Computed values

BaMg₂In₂N₄ (P3̄m1, trigonal) was studied in DFT-r2SCAN, where its density equals 5.65 g/cm³, its energy above competing phases equals 87 meV/atom and its cohesive energy equals 3.79 eV/atom. CoSiTe₄ (C2/c, monoclinic) was studied in r2SCAN+rVV10, where its net magnetic moment equals 0.00 μB/atom. Within r2SCAN+rVV10, MgTaSbO₆ (P4̄2₁m, tetragonal) is found to have a density of 6.93 g/cm³ and a cohesive energy of 5.92 eV/atom. Within r2SCAN+rVV10, SnSe₃ (P1, triclinic) is found to have a density of 5.41 g/cm³, an energy above competing phases of 18 meV/atom and a cohesive energy of 3.21 eV/atom.